Formula	Symmetry	Functional	Result	experiment
ZnAu₂SnS₄	#121	DFT (r2SCAN)	ρ 6.49 g/cc; E_hull (compound itself excluded from the hull) 174 meV/atom; cohesive energy 3.22 eV atom⁻¹; total density of states (TDOS) at EF 0.01 per eV per atom	-
WFeB	#62	DFT (r2SCAN)	ρ 13.25 g/cc; E_hull (compound itself excluded from the hull) 14 meV/atom; cohesive energy 6.58 eV atom⁻¹; total density of states (TDOS) at EF 0.57 per eV per atom	-
Zn₂PI	#33	DFT (r2SCAN)	ρ 4.63 g/cc; E_hull (compound itself excluded from the hull) -12 meV/atom; cohesive energy 2.35 eV atom⁻¹	-
LiNbB4	P6/mmm	DFT (r2SCAN)	ρ 4.26 g/cc; E_hull (compound itself excluded from the hull) 36 meV/atom; cohesive energy 5.98 eV atom⁻¹; total density of states (TDOS) at EF 0.10 per eV per atom	-
DyCo3Si2	P6/mmm	DFT (r2SCAN)	ρ 8.23 g/cc; E_hull (compound itself excluded from the hull) 44 meV/atom; total density of states (TDOS) at EF 0.39 per eV per atom	-
K₂Mg₃SiP₄	#72	DFT (r2SCAN)	ρ 2.07 g/cc; E_hull (compound itself excluded from the hull) 8 meV/atom; cohesive energy 3.22 eV atom⁻¹	-
SrMg₂Zn₃	#65	DFT (r2SCAN)	ρ 4.28 g/cc; E_hull (compound itself excluded from the hull) 0 meV/atom; cohesive energy 1.80 eV atom⁻¹; total density of states (TDOS) at EF 0.37 per eV per atom	-
half-Heusler NiZnSb	-	DFT (r2SCAN)	ρ 8.03 g/cc; E_hull (compound itself excluded from the hull) -28 meV/atom; cohesive energy 3.13 eV atom⁻¹; total density of states (TDOS) at EF 0.363 per eV per atom	-
HfGeO₄ (hafnium germanate)	#88	DFT (r2SCAN)	ρ 8.44 g/cc; E_hull (compound itself excluded from the hull) -18 meV/atom; cohesive energy 6.43 eV atom⁻¹	-
PbAu₃O₆	#12	DFT (r2SCAN)	ρ 10.07 g/cc; E_hull (compound itself excluded from the hull) 49 meV/atom; cohesive energy 3.41 eV atom⁻¹	-
Ba6NiAg2	P21/c	r2SCAN+rVV10	ρ 4.75 g/cc; E_hull (compound itself excluded from the hull) 34 meV/atom; cohesive energy 2.81 eV atom⁻¹; total density of states (TDOS) at EF 0.74 per eV per atom	-
NpRu₆Al₅	#12	DFT (r2SCAN)	ρ 9.56 g/cc; E_hull (compound itself excluded from the hull) -13 meV/atom; cohesive energy 5.67 eV atom⁻¹; total density of states (TDOS) at EF 0.43 per eV per atom	-
K2AlF5	P4/mmm	DFT (r2SCAN)	ρ 2.59 g/cc; E_hull (compound itself excluded from the hull) 10 meV/atom; cohesive energy 4.72 eV atom⁻¹	K2AlF5 (K2AlF5-3, orthorhombic Pbcn): density = 2.97 g/cm³ (single crystal, 293 K, X-ray density, single-crystal X-ray diffraction)
MgSn₂O₅	#63	r2SCAN+rVV10	ρ 5.50 g/cc; E_hull (compound itself excluded from the hull) 69 meV/atom; cohesive energy 5.03 eV atom⁻¹	-
Sr₃Sc(BO₃)₃	#148	DFT (r2SCAN)	ρ 4.13 g/cc; E_hull (compound itself excluded from the hull) -22 meV/atom; cohesive energy 6.53 eV atom⁻¹	-
TaMoTe₄	#31	DFT (r2SCAN)	ρ 8.11 g/cc; E_hull (compound itself excluded from the hull) 9 meV/atom; cohesive energy 4.12 eV atom⁻¹; total density of states (TDOS) at EF 0.41 per eV per atom	-